Crystal & Case & Theory & Remark & Overall energy barrier, desorption included (largest energy rise from any state to any later state) [eV] \\
\hline
clean ($\bar{1}$11) facet of m-HfO$_{2}$ & etch step *OH + *OH → *O + H2O(g) (H2O forming from OH and a neighbouring OH; once the site has reacted with 2 HF), 1.31 nm² slab cell & r2SCAN+rVV10 & not checked against measurements; a better way to the gas may need less; a higher saddle may lie on the way; other bonds change too; the initial surface may have a lower form; the reference surface relaxed to a lower form; the saddle covers only a later part of the step & 3.15 \\